1. VSi₂C₃ [Cmc2₁], Cmc21-ordered, unlike-pair fraction 33%: r2SCAN meta-GGA E_f -0.15 eV atom⁻¹
2. cubic antiperovskite Ba₃SnO: r2SCAN meta-GGA E_f -1.64 eV atom⁻¹
3. C₁₂H₁₂Cl₄AgN₂ [P1̄]: r2SCAN meta-GGA (remark: doubtful: it includes the strain energy of another functional's geometry) E_f -0.22 eV atom⁻¹
4. WTa₂Se₆ [P6̄m2]: r²SCAN+rVV10 E_f -0.80 eV atom⁻¹